| Crystal | Space group | Case | Method | Remark | Result | measured |
|---|---|---|---|---|---|---|
| In-doped 4H-SiC (P6₃mc, 1.3×10²¹ cm⁻³, 2.78% of Si sites substituted) | - | periodic array of neutral dopants, site beside 4 C (hexagonal), at the undoped r2SCAN lattice, site symmetry 3m | r2SCAN meta-GGA | not checked against measurements; another form is close in energy, and other methods may prefer it | average linear lattice expansion if the cell were free to relax 0.469 %; c-axis strain εc for an unconstrained cell 0.596 %; stress-free strain perpendicular to c 0.405 %; linear lattice strain per unit dopant concentration 3.49 Å^3; theoretical energy gap change attributable purely to doping-induced lattice strain -0.009 eV | - |
| Ta on Si's site in a stack of amorphous SiO2 between TaN(001) electrodes with 4.0 more O per nm² | - | 2.2 Å from the electrode's outer plane at interface 1, at a site bonded to 4 O, 8.0×10¹³ per cm² | HSE06 hybrid DFT | one site in one model; the defect moves or rebonds away from this site; includes another atom's leaving its site; a hybrid's energy for a metal is a doubtful reference; not checked against measurements | formation energy at the electrode's Fermi level (against bcc Ta and Si) -0.16 eV | - |
| the reaction chd* → cyclo[CCHCH2CH2CHCH]* + H* on Co(0001) | - | chd: 1,3-cyclohexadiene | r2SCAN+rVV10//rev-vdW-DF2 | the same calculation in rev-vdW-DF2 missed its lab check | reaction barrier measured from the adsorbed reactant 0.76 eV; transition-state level on the energy profile, with the gas-phase reactant as zero -1.13 eV | - |
| amorphous In-Ga-Zn-O (In:Ga:Zn = 2:3:1) | - | Ga atom (bonded to 5 O at 1.80 to 2.16 Å), quenched structure 1, no defects | LAK on r2SCAN geometries | such values missed their lab check; a learned potential made the glass | C_Q(⁷¹Ga) -12.3 MHz | - |
| gaseous MoF4(OH) | - | name: tetrafluoro(hydroxo)molybdenum | ωB97X-D3(BJ) | - | max. Hirshfeld spin on any one F atom 0.08; Hirshfeld Nα − Nβ for the hydroxo ligand 0.05 | - |
| the gas-phase dissociative ionization e⁻ + GaMe(OiPr) → Ga(OiPr) + CH3⁺ + 2 e⁻ | - | - | PBE0-D3(BJ)//ωB97X-D3(BJ) | not checked against measurements | reaction threshold energy from thermochemistry at 0 K 10.93 eV | - |
| amorphous Ga-Zn oxide (Ga:Zn = 1:2) | - | Zn atom (bonded to 6 O; to 4 O without the defect; 2.65 Å from the defect) at interstitial H (charge -1; as a hydroxyl; nearest metals Ga at 2.3 Å, Zn at 2.3 Å, Zn at 2.4 Å, Zn at 2.6 Å and Zn at 2.7 Å) | LAK on r2SCAN geometries | such values missed their lab check; a learned potential made the glass; metals trap two of the electrons, and in HSE06 such forms are almost never as stable as charge +1; includes a lasting rearrangement of the glass | zinc-67 quadrupolar coupling C_Q -10.0 MHz | - |
| splitting of a free NbCl5(NH3) molecule into neutral NbCl4(NH3) and Cl fragments | - | - | PBE0-D3(BJ)//ωB97X-D3(BJ) | not checked against measurements | bond dissociation energy (BDE) at 0 K 2.96 eV | - |
| F in place of N at the 180° domain wall on (10-10) in wurtzite GaN | - | the zigzag inversion boundary IDB*, charge +2, one defect per 99 Å² of wall, wall moving held flat | HSE06 on r2SCAN+rVV10 geometries | not checked against measurements; uncorrected for its images' field, which can attract the wall | Ea for the wall step through the defect, easier direction 2.854 eV; harder-direction activation barrier for a domain-wall step across the defect 3.457 eV; maximum cumulative energy rise as the domain wall passes the defect, easier direction 3.801 eV; highest overall energy barrier for domain-wall motion past the defect in the harder direction 3.848 eV | - |
| gaseous MoMeF4 | - | name: tetrafluoro(methyl)molybdenum | ωB97M-V//ωB97X-D3(BJ) | not checked against measurements | vertical IE 9.76 eV; VEA 1.95 eV; EA_ad 2.83 eV; vertical photodetachment energy of the anion 3.49 eV | - |
| the gas-phase dissociation AcOnBu → CH3CH2CH2CH2O + CH3CO | - | parent molecule: butyl acetate | ωB97M-V//ωB97X-D3(BJ) | not checked against measurements | bond dissociation energy (BDE) at 0 K 4.19 eV | - |
| AB-type thermal ALD of Rh on Rh(211) (A = CpRh(CO)2, B = N2H4) | - | doses: 10 Pa for 2 s then 100 Pa for 10 s, with 5 s purges | a mean-field microkinetic model on rev-vdW-DF2 (worse than guessing on published processes) | this model missed its lab check; every site acts as a step edge in the model; the precursor already loosens a ligand as it lands; the model has no sink for the precursor's carbon, so any that stays limits growth; self-limited growth, with solid C favoured | net areal density of Rh atoms added per cycle at 300 °C 1.1 atoms/nm² | - |
| PtSi (platinum silicide) | Pnma, orthorhombic | (101) surface, outer planes as cut: Si/Si/Pt/Pt at depths of 0.0/0.7/0.8/0.9 Å, axes: 5.7 × 3.6 × 6.0 Å | rev-vdW-DF2 | not checked against measurements | vacuum work function 5.2 eV | PtSi (Pnma): work function = 4.97 eV |
| an interstitial O2 molecule in amorphous In-Ga-Zn oxide (In:Ga:Zn = 1:2:1) | - | at a site beside a void where it rests at charge 0 as a triplet O2 molecule, with O bonded to no metal, and O bonded to no metal | HISS | a learned potential made the glass; not checked against measurements, and a related check on crystals missed; one site in one model | effective Hubbard correlation energy U of the defect 0.46 eV | - |
| Mg + Fe system (two neutral atoms in free space) | - | CM-frame energies, classical scattering off the repulsive wall of the lowest electronic state found | scalar-relativistic CCSD(T) | not checked against measurements; less sure, as one determinant describes the pair poorly | momentum-transfer cross section at 100 eV 2.86 Å²; momentum-transfer cross section at 300 eV 1.63 Å²; momentum-transfer cross section at 1000 eV 0.751 Å²; momentum-transfer cross section at 3000 eV 0.345 Å² | - |
| Cu3 supported on Si(100)-2×1 saturated with OH and H (one of each per dimer, all OH on the same side of the row) | - | most stable cluster geometry obtained, surface reaction not included | rev-vdW-DF2 | the same calculation in r2SCAN+rVV10 missed its lab check; an atom lies within the surface; includes the cost of raising sunken adatoms to the surface; rests on an intact structure that is metastable against reacting with the surface; the flat form isn't level | energy per atom to break the cluster up completely into isolated adatoms on the surface 0.43 eV; energy to remove one atom from the cluster as an isolated adatom 0.50 eV | - |
| underdense amorphous InGaZnO4 of density 5.53 g/cm³ | - | O atom (bonded to 1 In, 1 Ga and 2 Zn; 2.92 Å from the defect) at an O vacancy holding one H (charge -1; as H on metal; the missing O was bonded to 3 In and 1 Zn; nearest metals In at 1.7 Å, Zn at 2.0 Å, In at 2.5 Å, In at 2.7 Å and In at 2.8 Å) | LAK on r2SCAN geometries | such values missed their lab check; a learned potential made the glass; it may ionize in a larger cell; metals trap two of the electrons, and in HSE06 such forms are almost never as stable as charge +1 | nuclear quadrupole coupling constant C_Q of ¹⁷O -3.16 MHz | - |
| α-cristobalite SiO2(101) with 4.9 Q3 silanols (single Si-OH) per nm² | - | reaction O-HfCl3* + MeNH2 → O-HfCl2(NHMe)* + HCl (co-reactant's ligand exchange; following O-H* + HfCl4 → O-HfCl3* + HCl; the grafted Hf is bonded to one O and one OH of the surface), 1.63 nm² supercell | RPBE//r2SCAN+rVV10 | not checked against measurements | adsorption energy of the reactant before it reacts (negative values mean binding) -0.69 eV; energy of the separated products relative to the separated reactants 0.82 eV; ΔE_rxn from the separated reactants to the separated products, at the most favourable site found 0.90 eV; energy of reaction from isolated reactants to adsorbed products, before any product desorbs 0.87 eV; desorption energy of the gaseous product -0.04 eV | - |
| the reaction RuO2* → RuO* + O* on Ru(0001) precovered with 3.9 O per nm² | - | 1.02 nm² cell | RPBE//rev-vdW-DF2 | the layer rearranges into a higher form than its reference, and a lower one may exist; any barrier to entering the layer is left out | transition-state level on the energy profile, with the gas-phase reactant as zero -2.37 eV | - |
| HCl bound to the (001) face of β-Mo2N terminated by both molybdenum and nitrogen | - | - | rev-vdW-DF2 | some starts fell apart, so it may be short-lived | minimum adsorbate–surface Cl–Mo distance 2.69 Å; Cl–H bond distance in the adsorbate 1.31 Å | - |
| SiHCl3* → SiHCl2* + Cl* on the Si-terminated NiSi2(111) surface | - | - | rev-vdW-DF2 | - | TS Si···Cl distance (bond cleavage) 2.23 Å; TS imaginary mode frequency with a frozen slab (absolute value) 58 1/cm; total net Bader charge of the adsorbed species in the TS geometry -0.51 e; ΔE_ZPE‡ for the forward reaction -0.03 eV | - |
| hydrogen interstitial defect in a-In-Ga-O, In/Ga = 1/1 | - | electron chemical potential at the CBM, ½H2 as the reservoir | HSE06 hybrid DFT | a learned potential made the glass; not checked against measurements | standard deviation of the formation energy over sites, charge state +1 0.25 eV; standard deviation σ of the site-resolved formation energies at charge -1 (hydridic H only at charge -1) 0.23 eV | - |
| zinc-blende GaP | F-43m, cubic | O_{P}-V_{Ga}, lowest-energy configuration for each charge state | DD-r2SCAN | not checked against measurements | trace of the relaxation volume tensor for q = -2, EF at the VBM -24.0 Å^3; relaxation volume in charge state -2 with the Fermi level at the conduction band minimum -18.3 Å^3; strain derivative of the defect formation energy, dE_f/dε, for biaxial tension in the (001) plane, q = -2, EF at the VBM 156 meV/%; dE_f/dε for uniaxial stress ∥ [110] (ε > 0 in tension, q = -2, EF = E_VBM, min. over orientations) 50 meV/%; formation energy change per unit tensile strain under [110] uniaxial stress, highest value over orientations, q = -2, EF at the valence band maximum 102 meV/% | - |
| a Si dangling bond (backed by three O) near the interface of SiO2 on Si0.75Ge0.25(110) strained to Si | - | 4.3 Å into the amorphous SiO2 from interface 2, total charge 0, reaction: Si• + H2 → Si-H + H | RPBE | one path at one site in one model; the reactants have a lower arrangement; the products have a lower arrangement; the same calculation in HSE06 missed its lab check | ΔE_rxn 0.28 eV | - |
| first transition state in the aqueous cleavage of the In-O bond of In(OH)2(H2O)-OGa(OH)2(H2O) (a cluster model of an oxide of In, Ga, Zn or Sn, such as IGZO or ITO) by H3PO4 | - | 3 further explicit waters, etchant at 1 mol/L, a path on which the metal first binds the new group; at this point: In-O forms | B3LYP-D4/C-PCM | - | In-O bond distance (bond to the leaving group) 2.164 Å; abs(ν_imag) 58 1/cm; d(In–O) of the forming bond 3.048 Å; attack angle relative to the bond to the leaving group 84 deg | - |
| 4H-SiC (space group P6₃mc) with 0.781% of the C atoms replaced by P (3.8×10²⁰ cm⁻³) | - | periodic supercell, dopant charge state q = 0, k site next to 4 Si, undoped r2SCAN cell parameters, site point group 3m, SOC not included | r2SCAN meta-GGA | the same calculation in HSE06 missed its lab check; another form is close in energy, and other methods may prefer it | EF − EV 2.764 eV | - |
| zinc-blende BP | F-43m | Y on B's site, with the pure elements as reservoirs | HSE06 hybrid DFT | not converged with the cell's size; a hybrid suits this metal reservoir poorly; not checked against measurements | formation energy (charge +2, Fermi level at VBM) 4.02 eV | - |
| reaction LaBr(g) → La(g) + Br(g) | - | - | ωB97M-V//ωB97X-D3(BJ) | not checked against measurements; includes a large, rough spin-orbit shift; a ground state's spin is unsure; spin-contaminated; an atom's spin-orbit lowering may be too small | bond dissociation energy (BDE) at 0 K 4.37 eV | - |
| clean (001) facet of m-HfO2 | - | etch step *HfF2 + HF(g) → *HfF2-F + H (on 1 O) (HF splitting its H-F bond; once the site has reacted with 2 HF), 1.06 nm² supercell | r2SCAN+rVV10 | not checked against measurements; a barrierless path may exist; a higher saddle may lie on the way; a lower path may exist; the saddle covers only a later part of the step; the saddle may be that of another motion; the surface is metastable, as it has a lower form | forward activation barrier starting from the adsorbed reactant 0.35 eV; ETS − E_separated reactants -0.30 eV | - |
| AlH3(N(CH3)3) adsorbed on Mo(110) | - | - | detailed balance with unit sticking on rev-vdW-DF2 | this method missed its lab check on binding energies; some starts fell apart, so it may be short-lived | log10 of the desorption rate constant in s⁻¹ at 200 °C -19.6; log10 of the desorption rate constant in s⁻¹ at 300 °C -13.2; log10 of the desorption rate constant in s⁻¹ at 400 °C -8.7 | - |
| gas-phase reaction MoOCl3 → MoOCl2 + Cl | - | - | RPBE//PBE0-D3(BJ) | - | ΔH_rxn at 298 K 322.2 kJ mol⁻¹ | - |
| bare Cu(111) | - | one impact of a neutral 25 eV Ar atom, incident along the normal, on a line that passes 0.71 Å from Cu at the top and 1.90 Å from Cu at the top, slab at 0 K, depths below the host's highest atom, negative above it | r2SCAN molecular dynamics | one trajectory, not a mean | potential energy change at 1.2 fs -0.03 eV; potential energy change at 7.1 fs -0.02 eV; potential energy change at 13 fs 0.19 eV; potential energy change at 19 fs 1.36 eV; potential energy change at 25.4 fs 8.92 eV; potential energy change at 28.6 fs 13.87 eV | - |